First-principles data

fourth transition state in the aqueous cleavage of the Zr-O bond of Zr(OH)3-OZr(OH)3 (a cluster model of ZrO2) by two HF, 3 further explicit waters, etchant at 1 mol/L, its parts already together, a path on which the metal first binds the new group; at this point: Zr-O breaks; ωB97M-V/SMD//B3LYP-D4; WBI of the Zr–O bond to the leaving group: 0.06; central Zr atomic charge (IAO): 1.85 e; IAO charge q(O) of the leaving atom: -0.70 e
reaction Ru(acac)2(CO)2* → Ru(CH3C(O)CHC(CH2)O)(acac)(CO)2* + H* on Ru(0001) precovered with 15.7 Si per nm², 1.59 nm² cell, acac: acetylacetonate; r²SCAN+rVV10//rev-vdW-DF2 (remark: the same calculation in rev-vdW-DF2 missed its lab check on clean surfaces' barriers; the search may have missed a lower arrangement of the layer; the barrier may be too low, as DFT didn't follow the whole path); activation barrier relative to the adsorbed reactant: 0.41 eV; saddle-point energy with respect to the gaseous reactant: -0.49 eV
gaseous FeBr(CO)2, name: bromodicarbonyliron; ωB97M-V//ωB97X-D3(BJ) (remark: not checked against measurements; unsure, as CCSD(T) disagrees; a ground state's spin is unsure; spin-contaminated); adiabatic EA: 1.86 eV
MoO2(NH2)Br2 adsorbed on the Mo/N-terminated (001) surface of β-Mo2N; r²SCAN+rVV10//rev-vdW-DF2 (remark: the same calculation in rev-vdW-DF2 missed its lab check); ΔE_form, energy zero set by solid Mo and HBr, NH3, H2O and H2 gases: -7.05 eV